Formula  Space group  Case  Method  Remark  Result  experiment
Mg2CuGaS4  I-42m  Pt substituting for Cu, 1 in 5  DFT-PBEsol  -  calculated largest gap near E$_F$ 0.734 eV; calculated energy separation between the highest filled and lowest empty states 0.200 eV  -
monoclinic LaRuSi$_2$  P2$_1$/m  Au replacing Ru, 1 out of 8  MACE-MPA-0 (machine-learned potential)  -  energy of substitution 1.1 eV  -
wurtzite ZnS  -  Pt replacing Zn, 1 out of 18  DFT-HSE06  doubtful  calculated largest gap near E$_F$ 1.294 eV  undoped ZnS (2H, P63mc): band gap 3.91 eV (2 K, gap at Gamma)
orthorhombic ZrPtNi$_2$Pd$_2$  Imm2  -  DFT-PBEsol  -  formation energy from the elements -0.5 eV per atom  -
SrPtH4  Immm  Au substituting for Pt, 1 in 6  DFT-r2SCAN  -  calculated largest gap near E$_F$ 2.083 eV; calculated energy separation between the highest filled and lowest empty states 0.000 eV  -
Ba2Rh  P-3m1  neutral C interstitial, 36-atom cell  MVS  -  mean density of states in a window of roughly ±0.4 eV centred on E$_F$ 0.639 states/eV per atom  -
Ca4Rh3H12  Im-3m  O substituting for H (1-fold site), 1 in 24  rMS-RPBEl  doubtful: it includes the strain energy of another functional's geometry  energy of substitution -3.3 eV  -
Sc6RuGe2  P-62m  (10-10) surface, 18.7 Å film  N12  doubtful: it includes the strain energy of another functional's geometry  surface energy per unit area 1.4 J/m²  -
cubic Ca$_4$H$_3$F$_5$  P-43m  -  DFT-HSE06  -  V/N 14 Å³/atom  -
La2AgGa2  P4/mbm  -  PET-OMAD-S (machine-learned potential)  -  compression modulus 64 GPa  -
rhombohedral SrNi$_2$Ge  R-3m  -  DFT-HSE06  doubtful: it includes the strain energy of another functional's geometry  formation energy from the elements -0.4 eV per atom  -
ScZr2Al  P4/mmm  neutral N interstitial, 32-atom cell  DFT-r2SCAN  -  displacement d$_{max}$ of the most displaced host atom 0.031 Å  -